First-principles data

| compound | symmetry | system | method | remark | result |
|---|---|---|---|---|---|
| Si(100)-(2×1) with the dangling bond of each dimer atom saturated by H | - | band of the bend of SiH bonded to three Si (2 modes per cell) at the reacting site after the step Si-H* + HfCp(NMe2)3 → Si-Hf(C5H5)(NMe2)2* + HNMe2, A_cell = 1.2 nm² | r2SCAN+rVV10 | the product may have lower forms | harmonic wavenumber (intensity-weighted mean) 632 cm-1; harmonic wavenumber with D in place of H 465 cm-1 |
| quartz (SiO2) | P3_221 | F(O)-P(Si) complex, charge 0, C1 symmetry, local vibrational mode: the 3rd highest of 3, mostly of atoms other than the defect's P and F, in a phonon gap | PBEsol at r2SCAN's lattice | its lab check passed, but had no case like this | harmonic wavenumber 896 cm-1 |